Simulation summary

At the PET-OMat-S (machine-learned potential) level, tetragonal Hf-Ta-Pd compound Hf3TaPd2 (space group No. 99) (remark: without LO-TO splitting) shows a top zone-centre optical mode of 175 cm⁻¹.